DFT results

Within PET-OMat-S (machine-learned potential), HfTiSi4 (space group Amm2) (-1.5% biaxial strain in the (001) plane) is found to have a strain energy per atom of 6.475 meV per atom and an average in-plane stress (σ_xx + σ_yy)/2 (tensile > 0) of -4.609 GPa.
CoCu3 (space group Pmmm) (+1% biaxial strain in the (001) plane) was studied in SevenNet-l3i5 (machine-learned potential), where its strain energy per atom equals 2.255 meV per atom and its average in-plane stress (σ_xx + σ_yy)/2 (tensile > 0) equals 3.098 GPa.
Within PBEsol, GeMgN2 (space group R-3m) (+2% (0001) biaxial strain, out-of-plane dimension fixed) is found to have a strain energy per atom of 12.70 meV per atom and an average in-plane stress (σ_xx + σ_yy)/2 (tensile > 0) of 10.25 GPa.
In2Ga2P3Sb (space group Amm2) (-2.4% uniaxial strain along [100]) was studied in MACE-MPA-0 (machine-learned potential), where its strain energy per atom equals 3.651 meV per atom and its uniaxial stress (+ tensile, − compressive) equals -1.889 GPa.
Al3As2Sb (space group P3m1) (-4.5% biaxial strain in the (11-20) plane, other dimensions held) was studied in PBE+D3, where its strain energy per atom equals 53.33 meV per atom and its average in-plane stress (σ_xx + σ_yy)/2 (tensile > 0) equals -8.173 GPa.
B2BaS4 (space group Cc) ((100)-plane biaxial strain: +2.4%) was studied in PBEsol+D3, where its strain energy per atom equals 6.166 meV per atom and its average in-plane stress (σ_xx + σ_yy)/2 (tensile > 0) equals 1.919 GPa.
Within PBE, Hf3TiO8 (space group P2/m) (-0.5% biaxial strain in the (100) plane) is found to have a strain energy per atom of 0.645 meV per atom and an average in-plane stress (σ_xx + σ_yy)/2 (tensile > 0) of -1.535 GPa.
Within LDA, LiNbO3-type LiO3Ta (+1% uniaxial deformation along [11-20]) is found to have a strain energy per atom of 0.664 meV per atom and a uniaxial stress (+ tensile, − compressive) of 2.116 GPa.
half-Heusler BiCoZr (-1.5% uniaxial deformation along [001]) was studied in MACE-MPA-0 (machine-learned potential), where its strain energy per atom equals 3.175 meV per atom and its uniaxial stress (+ tensile, − compressive) equals -3.442 GPa.
delta-MoN (space group P63mc) (+2.25% shear strain between [0001] and [1-100]) was studied in PET-OMAD-S (machine-learned potential) (remark: doubtful), where its strain energy per atom equals 2.159 meV per atom and its τ equals 5.996 GPa.
Within PBEsol, GeIn2O7Si (space group Cm) ((001)-plane biaxial strain: +1.2%) is found to have a strain energy per atom of 1.565 meV per atom and an average in-plane stress (σ_xx + σ_yy)/2 (tensile > 0) of 1.907 GPa.
Within PBE, ordered LiBr0.75Cl0.25 (space group Pm-3m) (+3.38% shear deformation between [001] and [110]) is found to have a strain energy per atom of 1.444 meV per atom and a τ of 0.683 GPa.
ordered Sn0.3Ge0.3Si0.4 (space group Imm2) (+0.75% uniaxial deformation along [010]) was studied in GFN1-xTB (tight binding), where its strain energy per atom equals 0.330 meV per atom and its uniaxial stress (+ tensile, − compressive) equals 0.566 GPa.
BiTe (space group R-3m) ((0001)-plane biaxial strain: +1.5%) was studied in GFN1-xTB (tight binding) (remark: doubtful: it relaxed to a cell whose proportions differ from the given one's by over 8%), where its strain energy per atom equals 2.574 meV per atom and its average in-plane stress (σ_xx + σ_yy)/2 (tensile > 0) equals 0.725 GPa.
A freestanding sheet of PbS2Se2Sn3 (-0.75% in-plane biaxial strain) was studied in SevenNet-l3i5 (machine-learned potential), where its strain energy per atom equals 0.737 meV per atom and its average in-plane stress (tensile positive) equals -0.345 N/m.
ordered Cd0.5Hg0.5Te (space group P3m1) ((0001)-plane biaxial strain: +1.5%) was studied in Stillinger-Weber (force field), where its strain energy per atom equals 3.490 meV per atom and its average in-plane stress (σ_xx + σ_yy)/2 (tensile > 0) equals 1.091 GPa.
Within PET-OMat-S (machine-learned potential), AsClCuGa (space group I212121) ((100)-plane biaxial strain: -1.6%) is found to have a strain energy per atom of 1.827 meV per atom and an average in-plane stress (σ_xx + σ_yy)/2 (tensile > 0) of -0.808 GPa.
Within MACE-MPA-0 (machine-learned potential), Ti3Co2Al2 (space group C2/m) (-0.75% biaxial strain in the (001) plane) is found to have a strain energy per atom of 0.893 meV per atom and an average in-plane stress (σ_xx + σ_yy)/2 (tensile > 0) of -1.326 GPa.
pyrite-type MgTe2 (space group Pa-3) (+1.5% biaxial strain in the (111) plane, other dimensions held) was studied in PBE, where its strain energy per atom equals 3.672 meV per atom and its average in-plane stress (σ_xx + σ_yy)/2 (tensile > 0) equals 1.280 GPa.
GaN4Sc2Y (space group C2/m) (-3.6% uniaxial deformation along [001]) was studied in MACE-MPA-0 (machine-learned potential), where its strain energy per atom equals 14.88 meV per atom and its uniaxial stress (+ tensile, − compressive) equals -11.47 GPa.
B2C6Cs (space group Amm2) (+1.6% uniaxial deformation along [010]) was studied in PET-OMat-S (machine-learned potential), where its strain energy per atom equals 4.422 meV per atom and its uniaxial stress (+ tensile, − compressive) equals 5.641 GPa.
Within MACE-MPA-0 (machine-learned potential), MnO6Sr2Ti (space group Fm-3m) ((001)-plane biaxial strain: -2.4%) is found to have a strain energy per atom of 10.52 meV per atom and an average in-plane stress (σ_xx + σ_yy)/2 (tensile > 0) of -6.446 GPa.
Within PET-OMAD-S+D3(BJ) (machine-learned potential), ordered In0.5Ga1.5O3 (space group R3) ((0001)-plane biaxial strain: +2%) is found to have a strain energy per atom of 10.26 meV per atom and an average in-plane stress (σ_xx + σ_yy)/2 (tensile > 0) of 7.872 GPa.
Within PET-OMat-S (machine-learned potential), CHfOSr (space group R3m) (-2.4% (0001) biaxial strain, out-of-plane dimension fixed) is found to have a strain energy per atom of 17.93 meV per atom and an average in-plane stress (σ_xx + σ_yy)/2 (tensile > 0) of -8.393 GPa.